## the reaction Ru(tmm)(CO)* → Ru(tmm)* + CO* on Ru(10-11), tmm: trimethylenemethane
r2SCAN+rVV10//rev-vdW-DF2 results
remark: this method puts whole depositions too far uphill
reaction energy (each species adsorbed separately): -0.15 eV

## bare (110) face of molybdenum, reaction MoOCl4 → MoOCl3* + Cl* at a full inhibitor layer of pyridine (bound by pyridine → C5H4N* + ½ H2; 4.6 per nm²), less one molecule per cell,, cell footprint 1.54 nm²
optB88-vdW//r2SCAN+rVV10 results
remark: not checked against measurements; the inhibitors move aside, over an unknown barrier
reaction energy (from the separated reactants to the adsorbed products): -3.27 eV

## RhCl(CO)2(a) + BH2(a) → Rh(CO)2(a) + BH2Cl(a) on a Rh(111) surface
rev-vdW-DF2 results
remark: this method puts whole depositions too far uphill
reaction energy (each species adsorbed separately): 0.14 eV

## the reaction SiHI3* → SiI3* + H* on Ru/Si-terminated CsCl-type RuSi(110)
r2SCAN+rVV10//rev-vdW-DF2 results
remark: not checked against measurements
reaction energy (each species adsorbed separately): -1.51 eV